Ti4SiC2Sb (space group P-6m2), neutral Sb-on-Ti antisite (site 1 of 2), 32-atom cell by r²SCAN -> average outward relaxation of the first-neighbor shell around the defect 0.129 angstrom, largest displacement magnitude among host-lattice atoms 0.142 angstrom
Hf6RhSn2 (space group P-62m), neutral Hf-on-Sn antisite, 27-atom cell by r²SCAN -> average outward relaxation of the first-neighbor shell around the defect 0.035 angstrom, largest displacement magnitude among host-lattice atoms 0.133 angstrom
PdZrAs (space group P6₃/mmc), neutral zirconium vacancy (VZr) (site 1 of 2), supercell of 36 atoms by r²SCAN -> average outward relaxation of the first-neighbor shell around the defect -0.025 angstrom, largest displacement magnitude among host-lattice atoms 0.167 angstrom
InYSe₂ (space group R3̄m), neutral yttrium vacancy (VY), supercell of 28 atoms by r²SCAN -> average outward relaxation of the first-neighbor shell around the defect 0.217 angstrom, largest displacement magnitude among host-lattice atoms 0.271 angstrom
B1 InAs, neutral antisite indium on the arsenic sublattice (InAs), supercell of 32 atoms by r²SCAN -> average outward relaxation of the first-neighbor shell around the defect 0.167 angstrom, largest displacement magnitude among host-lattice atoms 0.167 angstrom
SnGe₄Se₃Te₂ (space group Cm), neutral antisite tellurium on the germanium sublattice (TeGe) (site 4 of 4), supercell of 30 atoms by GGA-PBEsol -> average outward relaxation of the first-neighbor shell around the defect 0.243 angstrom, largest displacement magnitude among host-lattice atoms 0.321 angstrom
Ti₃NbO₈ (space group Cm), neutral titanium vacancy (VTi) (site 1 of 3), supercell of 36 atoms by r²SCAN -> average outward relaxation of the first-neighbor shell around the defect 0.172 angstrom, largest displacement magnitude among host-lattice atoms 0.366 angstrom
Pt₁₄FeMo (space group P4/mmm), neutral antisite molybdenum on the platinum sublattice (MoPt) (site 3 of 5), supercell of 32 atoms by r²SCAN -> average outward relaxation of the first-neighbor shell around the defect -0.037 angstrom, largest displacement magnitude among host-lattice atoms 0.080 angstrom
Cd₃Mg₃Se₄Te₂ (space group P3m1), neutral antisite magnesium on the selenium sublattice (MgSe) (site 2 of 4), supercell of 48 atoms by r²SCAN -> average outward relaxation of the first-neighbor shell around the defect -0.272 angstrom
NaAg2SbBr6 (space group R3), neutral Br vacancy (site 1 of 2), 30-atom cell by r²SCAN -> average outward relaxation of the first-neighbor shell around the defect 0.149 angstrom, largest displacement magnitude among host-lattice atoms 0.548 angstrom
Zn₂IrY₈ (space group P1̄), neutral antisite yttrium on the zinc sublattice (YZn), supercell of 33 atoms by r²SCAN -> average outward relaxation of the first-neighbor shell around the defect 0.098 angstrom, largest displacement magnitude among host-lattice atoms 0.361 angstrom
CuNiY (space group Pmma), neutral yttrium vacancy (VY), supercell of 24 atoms by GGA-PBEsol -> average outward relaxation of the first-neighbor shell around the defect -0.007 angstrom, largest displacement magnitude among host-lattice atoms 0.448 angstrom
Sr2PtNi3Sb4 (space group P-4m2), neutral Sb vacancy (site 1 of 3), 30-atom cell by r²SCAN -> average outward relaxation of the first-neighbor shell around the defect 0.152 angstrom, largest displacement magnitude among host-lattice atoms 0.169 angstrom
SnPt₆Co (space group P4/mmm), neutral antisite platinum on the cobalt sublattice (PtCo), supercell of 32 atoms by r²SCAN -> average outward relaxation of the first-neighbor shell around the defect 0.031 angstrom, largest displacement magnitude among host-lattice atoms 0.054 angstrom
Ga₃PSb₂ (space group P3m1), neutral antimony vacancy (VSb) (site 2 of 2), supercell of 24 atoms by GGA-PBEsol -> average outward relaxation of the first-neighbor shell around the defect -0.309 angstrom, largest displacement magnitude among host-lattice atoms 0.519 angstrom
SrAg2RhF8 (space group P2/m), neutral Ag vacancy, 36-atom cell by r²SCAN -> average outward relaxation of the first-neighbor shell around the defect 0.165 angstrom, largest displacement magnitude among host-lattice atoms 0.473 angstrom
Ga₂InZr₂ (space group P4/mbm), neutral zirconium vacancy (VZr), supercell of 30 atoms by r²SCAN -> average outward relaxation of the first-neighbor shell around the defect -0.066 angstrom, largest displacement magnitude among host-lattice atoms 0.106 angstrom
AlPt₅Mg₄ (space group P4/mmm), neutral antisite magnesium on the platinum sublattice (MgPt) (site 1 of 3), supercell of 40 atoms by r²SCAN -> average outward relaxation of the first-neighbor shell around the defect 0.080 angstrom, largest displacement magnitude among host-lattice atoms 0.127 angstrom
Fe₄Sc₃Ge₂Si₂ (space group Immm), neutral antisite scandium on the germanium sublattice (ScGe), supercell of 33 atoms by r²SCAN (remark: not the ground state) -> average outward relaxation of the first-neighbor shell around the defect 0.118 angstrom, largest displacement magnitude among host-lattice atoms 0.609 angstrom
BiAuSr (space group P6₃/mmc), neutral strontium vacancy (VSr), supercell of 24 atoms by r²SCAN -> average outward relaxation of the first-neighbor shell around the defect -0.009 angstrom, largest displacement magnitude among host-lattice atoms 0.254 angstrom
Ga₂Cu₂SeTe₃ (space group C2), neutral antisite gallium on the copper sublattice (GaCu), supercell of 32 atoms by r²SCAN -> average outward relaxation of the first-neighbor shell around the defect 0.152 angstrom, largest displacement magnitude among host-lattice atoms 0.221 angstrom
Pb₂InI₅ (space group Fmmm), neutral antisite iodine on the lead sublattice (IPb) (site 2 of 2), supercell of 32 atoms by r²SCAN -> average outward relaxation of the first-neighbor shell around the defect 0.073 angstrom, largest displacement magnitude among host-lattice atoms 0.529 angstrom
Cu₈AgNiPt₂ (space group P2/m), neutral antisite copper on the platinum sublattice (CuPt), supercell of 24 atoms by r²SCAN -> average outward relaxation of the first-neighbor shell around the defect -0.033 angstrom, largest displacement magnitude among host-lattice atoms 0.065 angstrom
Ni₂La₂GeSi (space group P6̄m2), neutral silicon vacancy (VSi), supercell of 24 atoms by r²SCAN -> average outward relaxation of the first-neighbor shell around the defect 0.220 angstrom, largest displacement magnitude among host-lattice atoms 0.220 angstrom